Computed values

[r²SCAN+rVV10] ZnF2(110), top Zn atom (originally bonded to 5 F) carrying 1 en (en = ethylenediamine), 1.65 nm² cell: Bader charge q of the zinc atom = 1.47 e, summed ligand Bader charge = 0.31 e, distance the Zn atom is displaced outwards = 0.11 Å, minimum Zn-surface bond length = 2.01 Å, number of bonds still linking the Zn atom to the surface = 5